HfHgLi₂F₈ (I-4); r²SCAN; bulk modulus B: 85 GPa
La8RuIr24Al15 (Cmm2); r²SCAN; mass density: 12.29 g/cc; energy relative to the most stable decomposition products: 78 meV/atom; cohesive energy E_c: 6.33 eV atom⁻¹; DOS at E_F: 0.53 per eV per atom
Sn₄Rh₄Sr₃ (I-43m), (211) slab; r²SCAN; surface energy σ: 1.1 J/m^2
beta-MnO₂ (P4₂/mnm); r2SCAN+rVV10; mass density: 5.29 g/cc; cohesive energy E_c: 5.13 eV atom⁻¹ [expt.: density = 5.06 g/cm³ (pyrolusite (β), pure material), cohesive energy = 4.4716 eV per atom (tetragonal, 0 K)]
ScAg₃La₂Ca₃F₁₈ (P3); PBE0; magnetic moment per atom: 0.0 μB per atom
Mo₃IrSc₁₇O₃₆ (P1); r²SCAN; V/N: 11 Å^3/atom
PdNd₂Te₃ (Pnma); r2SCAN+rVV10; bulk modulus B: 60 GPa
AlN; r²SCAN; heat of formation: -1.6 eV atom⁻¹ [expt.: formation enthalpy = -318 kJ/mol (298.15 K)]
La2Zn2O5 (Cc), (11-3) surface; r²SCAN; surface energy σ: 1.0 J/m^2
ZrO2 (Pca21), Mg on Zr's site; r2SCAN, against HSE06's band edges; acceptor transition level relative to the valence band maximum: 1.29 eV; trap depth of the deepest defect level, relative to the nearest band edge: 1.29 eV; defect PL peak position: 0.45 eV; classical barrier for nonradiative carrier capture: 0.01 eV
Sr3(PO4)2 (C2/c); HSE06; calculated bandgap energy: 6.8 eV
In₂MnHg₄Te₈ (I-4m2); r2SCAN+rVV10, with faces that a learned potential relaxed and DFT didn't; E_form of a 5 nm particle from MLFF-relaxed slabs not re-relaxed in DFT: -0.218 eV atom⁻¹
Tm₄S₃ (R-3m); r²SCAN; V/N: 22 Å^3/atom
ZnPd₂Ba₃ (Pnma); r²SCAN; heat of formation: -0.5 eV atom⁻¹
Ti2VRh5 (Pbam); r²SCAN (remark: the magnetic order is undecided); magnetic moment per atom: 0.0 μB per atom
IrFeO₄ (Cmmm); HSE06; calculated bandgap energy: 0.6 eV
Ba3Ag2S4 (C2/m); an optimally tuned hybrid (PBE-based, with a spin-orbit correction); calculated difference between the minimum direct gap and the fundamental gap with the optimally tuned hybrid functional: 0.00 eV
MgAg₂GeO₄ (I-4), interstitial Zn (Znᵢ); the study of a defect (r2SCAN, against HSE06's band edges); defect formation energy E_f (E_F at midgap, most favorable chemical potentials): 2.51 eV; interstitial formation energy at mid-gap (elemental reference): -0.62 eV
SnHgCu₂Te₃Se (Cm); HSE06; calculated smallest valence-to-conduction band separation at the same k-point: 0.32 eV; calculated SOC-corrected band gap: 0.13 eV
Lu2CoAl3 (P63/mmc); r²SCAN; bulk modulus B: 97 GPa
orthorhombic perovskite GaHoO₃; r2SCAN+U; V/N: 11 Å^3/atom
Be4TeO7 (F-43m); HSE06 with spin-orbit coupling where it matters, at 300 K; m*_DOS,e (HSE06): 0.34 m₀
ordered Hf₀.₅Zr₀.₅Se₀.₅S₂.₅ (Pm); r²SCAN; bulk modulus B: 30 GPa
In5Sn2Bi5 (C2/m), (112) surface; r2SCAN+rVV10 (remark: perhaps lowered by a distortion); surface energy σ: 0.4 J/m^2
Mg15Si (P-6m2); r²SCAN; bulk modulus B: 42 GPa
Al₄CON₂ (I-42m); r²SCAN; mass density: 3.16 g/cc; energy relative to the most stable decomposition products: 73 meV/atom; cohesive energy E_c: 5.80 eV atom⁻¹
Sn₃Cd₂Ba₃ (Cmcm); r²SCAN; V/N: 34 Å^3/atom
Ag₅Ba₆ (C2/m); r²SCAN; V/N: 39 Å^3/atom
GaAu₂ (Cmc2₁); r²SCAN; rigidity modulus: 27 GPa; Young's modulus (Y): 75 GPa
Al₄MgLa (P6/mmm), (20-23) slab; r²SCAN; work function: 3.8 eV
Zn₄Pt₂Ca (P4₂/mnm), (100) slab; r²SCAN; surface energy σ: 1.1 J/m^2
Cd₁₂MnAs₂₃ (P1); r2SCAN+rVV10; rigidity modulus: 18 GPa; Young's modulus (Y): 47 GPa